DFT results

UCdO4 in Cmmm, #65, neutral Cd vacancy (V_Cd), 24-atom supercell by mBEEF → calculated max. energy gap near EF 2.096 eV, calculated gap between the highest occupied and lowest unoccupied levels 0.000 eV
CuAu-ordered CuInS2 in P-4m2, #115, Bi on the Cu site (Bi_Cu), 1 of 8 replaced by SCAN0 → calculated max. energy gap near EF 1.535 eV, calculated gap between the highest occupied and lowest unoccupied levels 1.535 eV; vs measured: undoped CuInS2 (chalcopyrite, I-42d): band gap 1.5 eV